[PET-OMat-S (machine-learned potential)] CsCl-type FeAl, +1.6% (001) biaxial strain, out-of-plane dimension fixed: lowest optical phonon at the zone centre (negative if imaginary) = 319.6 cm⁻¹
[GGA-PBEsol] Ga2AsSb (space group P3m1), fixed In2AsSb cell: lowest optical phonon at the zone centre (negative if imaginary) = 50.78 cm⁻¹
[SevenNet-l3i5+D3(BJ) (machine-learned potential)] Al2PSb (space group R3m): lowest optical phonon at the zone centre (negative if imaginary) = 79.14 cm⁻¹
[PET-OMat-S (machine-learned potential)] Sc3In2N5 (space group R-3m): lowest optical phonon at the zone centre (negative if imaginary) = 79.53 cm⁻¹